According to r2SCAN+rVV10, Ibam SiS2(010) on Fm-3m PbS(100) has a W_sep of 0.225 J/m², a minimum interfacial distance of 3.43 angstrom and an interfacial dipole shift of -0.0685 eV. At the r2SCAN+rVV10 level, Pnma Pt2Ge3(100) on P-4m2 InGaSb2(100) [zincblende (110)] (remark: this method failed a lab check: work of separation) shows a W_sep of 1.71 J/m².